Simulation summary

compound	space group	system	measured	theory	calculated lowest direct bandgap [eV]
Ga2PAs	Cm	-3% biaxial strain in the (100) plane, other dimensions held	GaP0.5As0.5 (alloy, F-43m): smallest direct gap 2.04 eV (polycrystal, 1e+17 carriers per cm³, 300 K, electroreflectance)	HSE06@PBE	2.081